Computed values

Task: estimate the HSE06 result for tetragonal Ta$_2$Ni$_3$ (P4/nmm).
Answer: density of states within about 0.4 eV of the Fermi level 0.328 states/eV per atom

Task: estimate the EAM (force field) result for monoclinic Fe$_4$Pt$_2$Pd$_3$ (C2/m).
Answer: bulk modulus 198 GPa

Task: estimate the PET-OMAD-S (machine-learned potential) result for P substituting for S (site 1 of 2) in Sc4SiS3 (I4/mmm) (1 in 12).
Answer: substitution energy 0.96 eV

Q: What does LDA give for the (100) tetragonal Mg$_2$AuGaSe$_4$ surface (I$\bar{4}$2m) (t$_{film}$ = 11.9 Å) (remark: doubtful: it includes the strain energy of another functional's geometry)?
A: The surface energy is 0.74 J/m2.

Task: estimate the BEEF-vdW result for rhombohedral NiIn$_2$SnO$_6$ (R3).
Answer: largest spin moment on one atom 1.578 μB

Q: What does r2SCAN+D3(BJ)-ATM give for the (001) surface of K2VBr6 (C2/m) (11.8 Å film)?
A: The electron affinity is 5.53 eV.

Task: estimate the v2-sregTM result for the (001) orthorhombic Au$_2$Ag$_3$ surface (Immm) (t$_{film}$ = 21.5 Å).
Answer: work function 4.14 eV

Task: estimate the PBEsol result for tetragonal Sc$_2$TiSnN (P4/mmm).
Answer: density of states within about 0.4 eV of the Fermi level 0.793 states/eV per atom

Task: estimate the HSEsol result for a neutral vacant gallium site in cubic Ta$_6$GaSb (Pm$\bar{3}$) (32-atom supercell).
Answer: density of states within about 0.4 eV of the Fermi level 0.802 states/eV per atom

Task: estimate the HISS result for a neutral Pd vacancy in TaPdZn2 (P4/mmm) (32-atom cell).
Answer: density of states within about 0.4 eV of the Fermi level 0.333 states/eV per atom

Q: What does r2SCAN give for K2AgNiBr6 (R-3)?
A: The volume is 28.1 Å³/atom.

Task: estimate the r2SCAN result for Ti9Al3C2N (P-3m1).
Answer: density of states within about 0.4 eV of the Fermi level 0.769 states/eV per atom and energy of mixing from Ti3AlN and Ti3AlC in the Pm-3m structure -0.589 meV/atom

Task: estimate the HSE06 result for a gallium-on-germanium substitution in rhombohedral GeSi$_{12}$C (R3m) (1 of 4 replaced) (remark: doubtful: it includes the strain energy of another functional's geometry).
Answer: substitution energy 0.74 eV

Q: What does HSE06+D3(BJ) give for a selenium-on-tellurium substitution (site 5 of 7) in trigonal Bi$_2$Sb$_4$S$_2$Te$_7$ (P3m1) (1 of 21 replaced)?
A: The calculated widest gap near the Fermi level is 0.270 eV and the calculated gap between filled and empty levels is 0.270 eV.

Q: What does GAM give for monoclinic Zr$_8$C$_3$N$_2$ (C2/m)?
A: The density of states within about 0.4 eV of the Fermi level is 0.406 states/eV per atom.

Task: estimate the r2SCAN+D3(BJ) result for Ta4TiNb4 (Fmmm).
Answer: volume 17.6 Å³/atom

Task: estimate the PET-OMAD-S (machine-learned potential) result for the (11$\bar{2}$0) trigonal ordered Sr$_{0.5}$Ca$_{0.5}$ZnSn surface (P3m1) (t$_{film}$ = 9.3 Å).
Answer: surface energy 0.83 J/m2

Q: What does LDA give for a (110) film of InMnI3 (about 8 Å thick (on the ordered crystal's own axes), with Cl for the outermost I)?
A: The magnetic moment is 1.00 μB/atom.

Task: estimate the HSE06 result for Sb substituting for Cu in Cu2HgSiS4 (Pmn21) (1 in 8).
Answer: calculated widest gap near the Fermi level 1.345 eV and calculated gap between filled and empty levels 1.345 eV

Task: estimate the HSE06 result for a sulfur-on-nitrogen substitution (site 2 of 2) in triclinic MgSc$_3$N (P1) (1 of 6 replaced).
Answer: density of states within about 0.4 eV of the Fermi level 0.581 states/eV per atom

Q: What does HSE06 give for the (110) cubic Pd$_2$AuBi surface (Fm$\bar{3}$m) (t$_{film}$ = 4.6 Å)?
A: The work function is 4.40 eV.

Task: estimate the r2SCAN+rVV10 result for triclinic NiIrCu$_{12}$ (P$\bar{1}$).
Answer: calculated band gap 0.00 eV

Q: What does r2SCAN give for a vanadium-on-tin substitution in chalcopyrite ZnSnP$_2$ (I$\bar{4}$2d) (1 of 8 replaced)?
A: The calculated widest gap near the Fermi level is 0.288 eV and the calculated gap between filled and empty levels is 0.065 eV.
In experiments on undoped ZnSnP2 (I-42d), the band gap is 1.66 eV (298 K, direct).

Q: What does r2SCAN+rVV10 give for a nanosheet of monoclinic CrPS$_3$Te (C2/m) (2 ML)?
A: The ionization potential is 6.09 eV.

Q: What does PBEsol give for a neutral vacant indium site (site 1 of 2) in orthorhombic ordered In$_{0.6}$Ga$_{0.4}$N (Imm2) (30-atom supercell)?
A: The net spin moment of the cell is 3 μB and the largest spin moment on one atom is 0.586 μB.

Task: estimate the PBEsol result for tetragonal Zr$_2$AuAg (I4/mmm).
Answer: bulk modulus 130 GPa

Q: What does r2SCAN give for rock-salt SrO (Fm-3m)?
A: The lattice constant a is 5.160 Å.
In experiments on it, a = 5.133 Å.

Task: estimate the r2SCAN result for the (100) tetragonal Cd$_3$SnSe$_4$ surface (I$\bar{4}$2m) (t$_{film}$ = 12.5 Å).
Answer: ionization potential 5.50 eV

Q: What does LDA+U give for Sc replacing Ni in 2H-BaNiO₃ (P6₃/mmc) (1 in 6) (remark: doubtful)?
A: The net spin moment of the cell is 0.461 μB and the largest spin moment on one atom is 0.031 μB.

Task: estimate the vdW-DF-C09 result for an aluminum-on-nitrogen substitution in cubic CuBC$_4$N$_4$ (P$\bar{4}$3m) (1 of 16 replaced) (remark: doubtful).
Answer: calculated widest gap near the Fermi level 1.732 eV

Task: estimate the HSE12s result for cubic NbCo$_2$Cu (Fm$\bar{3}$m).
Answer: density of states within about 0.4 eV of the Fermi level 0.205 states/eV per atom

Task: estimate the r2SCAN result for the (110) cubic Sc$_2$IrCo surface (Fm$\bar{3}$m) (t$_{film}$ = 11.1 Å).
Answer: surface energy 1.96 J/m2